First-principles data

## monoclinic Li2BaSiSSe3 in No. 8, antimony substituting for selenium (site 1 of 2), 1 in 12
r²SCAN results
ΔE_sub: 3.0 eV

## ZnAg5Nb2S8 in C222, far pair
GGA-PBEsol results
remark: doubtful: the moment doesn't fit the electron count, so bands are partly filled on this k-mesh
total spin magnetic moment of the cell: 1.75 μ_B
maximum spin magnetic moment on a single atom: 0.224 μ_B

## hexagonal iridium boride (IrB) in No. 187, (11-20) slab, 10.6 Å film
r²SCAN results
mean nearest-neighbor separation: 2.146 Å
film thickness (nucleus to nucleus): 9.030 Å
smallest interatomic separation: 2.048 Å

## Mg2IrZn2 in C2/c, (001) surface, 9.9 Å film
BLYP results
electronic DOS in a window of about ±0.2 eV centered on the Fermi energy: 0.334 states/eV per atom

## Mg2PbF6 in P-31m, (11-20) surface, 10.6 Å film
HSEsol results
computed bandgap: 6.6 eV

## tetragonal Ta-Nb compound Ta2Nb in No. 139, (100) slab, 8.2 Å film
vdW-DF-cx results
remark: doubtful: it includes the strain energy of another functional's geometry
surface formation energy: 2.9 J m-2

## tetragonal Ba-Sr-Ca compound BaSr8Ca4 in No. 87, (100) slab, 7.4 Å film
SOGGA results
remark: doubtful: it includes the strain energy of another functional's geometry
surface formation energy: 0.5 J m-2

## triclinic Pb2Sn2S3Te in No. 2
HISS results
computed bandgap: 0.5 eV

## ZrTi3Nb3 in P21/m
GGA-PBEsol results
electronic DOS in a window of about ±0.4 eV centered on the Fermi energy: 1.497 states/eV per atom
G_Hill: 23.83 GPa
Hill-averaged Young's modulus: 67.34 GPa
ν (Hill average): 0.413
polycrystalline longitudinal elastic wave velocity v_l: 4.832 km/s
transverse sound velocity v_t of the polycrystalline aggregate: 1.859 km/s

## hexagonal Hf-Cu compound HfCu2 in No. 191, (10-11) slab, 20.1 Å film
HSEsol results
work function φ: 4.2 eV

## Be2Hg2STe3 in Pmm2
r²SCAN results
lattice parameter along the a axis: 4.107 Å
b lattice parameter: 4.175 Å
c: 12.23 Å

## hexagonal Ca-Mg-Ir compound Ca2Mg3Ir in No. 194, (10-10) slab, 10.2 Å film
PET-OMat-S (machine-learned potential) results
surface formation energy: 0.6 J m-2

## orthorhombic lithium oxide (LiO3) in No. 44, (100) slab, 5.4 Å film
HSE results
computed bandgap: 1.6 eV

## monoclinic Au-Ag-Zn compound Au2Ag5Zn4 in No. 12, nickel substituting for zinc (next to 7 Ag, 2 Au and 3 Zn), 1 in 12
HSE results
ΔE_sub: 0.7 eV

## Sr-Sn compound Sr2Sn, film, in (001) orientation,, about 10 Å thick
GGA-PBEsol results
electron affinity χ: 2.4 eV

## tetragonal mercury zinc telluride (Hg2ZnTe3) in No. 119, (100) slab, 6.7 Å film
GGA-PBEsol results
VBM depth below vacuum: 4.9 eV

## ZrNCl, ultrathin sheet
HSEsol results
computed largest spacing between adjacent energy levels near the Fermi level: 2.867 eV
computed highest occupied to lowest unoccupied eigenvalue gap: 2.867 eV

## TiNbC in R3m
HSE results
remark: doubtful: it includes the strain energy of another functional's geometry
formation enthalpy: -0.7 eV/atom

## Sc2Sb2SeS5 in Pm
RS-DDH+SOC results
computed bandgap: 1.4 eV

## orthorhombic tantalum niobium vanadium silicide (Ta3NbV6Si6) in No. 38, tin substituting for tantalum (next to 5 Si, 2 Ta and 8 V), 1 in 6
r2SCAN+SOC results
electronic DOS in a window of about ±0.4 eV centered on the Fermi energy: 0.687 states/eV per atom

## monoclinic Mg3Zn3S5Se in No. 8, (010) slab, 11.8 Å film
GGA-PBEsol results
VBM depth below vacuum: 6.1 eV

## orthorhombic barium bismuth indium selenide (Ba2BiInSe5) in No. 36, titanium substituting for bismuth, 16.7% Ti
HSE results
computed largest spacing between adjacent energy levels near the Fermi level: 1.626 eV
computed highest occupied to lowest unoccupied eigenvalue gap: 1.626 eV
total spin magnetic moment of the cell: 1 μ_B
maximum spin magnetic moment on a single atom: 0.896 μ_B
lab value: undoped Ba2BiInSe5 (Cmc21): band gap = 1.4 eV

## Nb5Te4 in I4/m, (101) surface, 3.4 Å film
r²SCAN results
electronic DOS in a window of about ±0.2 eV centered on the Fermi energy: 0.547 states/eV per atom

## wolframite-type MgMoO4, phosphorus substituting for oxygen (next to 1 Mg and 2 Mo), 6.25% P
r²SCAN results
lattice parameter along the a axis: 4.651 Å
b lattice parameter: 5.945 Å
c: 5.177 Å
average distance from the dopant site to its 3 nearest neighbors: 2.201 Å
lattice volume change on a per-atom basis: 8.432 %

## monoclinic cadmium mercury zinc sulfide (Cd5Hg2ZnS8) in No. 8, neutral cadmium monovacancy (site 3 of 5), 48-atom cell
r²SCAN results
remark: doubtful: the moment doesn't fit the electron count, so bands are partly filled on this k-mesh
total spin magnetic moment of the cell: 1.003 μ_B
maximum spin magnetic moment on a single atom: 0.210 μ_B

## tetragonal chromium platinum palladium phosphide (CrPt4PdP) in No. 123
r²SCAN results
electronic DOS in a window of about ±0.4 eV centered on the Fermi energy: 0.649 states/eV per atom
degree of spin polarisation around E_F: 68.80 %
maximum spin magnetic moment on a single atom: 3.441 μ_B

## triclinic Co-Al compound CoAl6 in No. 2
BLYP results
electronic DOS in a window of about ±0.4 eV centered on the Fermi energy: 0.411 states/eV per atom

## tetragonal MnHfAs2O8 in No. 119, neutral arsenic monovacancy (site 2 of 2), 36-atom cell
r2SCAN+rVV10 results
remark: not the ground state; doubtful
total spin magnetic moment of the cell: 10 μ_B
maximum spin magnetic moment on a single atom: 4.106 μ_B

## monoclinic magnesium mercury zinc sulfide (MgHgZnS3) in No. 5, antimony substituting for mercury, 1 in 5
r²SCAN results
total spin magnetic moment of the cell: 0.999 μ_B
maximum spin magnetic moment on a single atom: 0.300 μ_B

## cubic double perovskite Sr2AlNbO6, rubidium substituting for strontium, 1 in 8
r2SCAN+D3(BJ) results
ΔE_sub: 5.3 eV

## HfTa2Mn3, (110) film, about 9 Å thick, with Re for the outermost Mn
GGA-PBEsol results
electronic DOS in a window of about ±0.2 eV centered on the Fermi energy: 0.934 states/eV per atom

## orthorhombic VOF2 in No. 34, manganese substituting for vanadium, 1 in 8
HSE results
computed highest occupied to lowest unoccupied eigenvalue gap: 0.778 eV
total spin magnetic moment of the cell: 10 μ_B
maximum spin magnetic moment on a single atom: 3.484 μ_B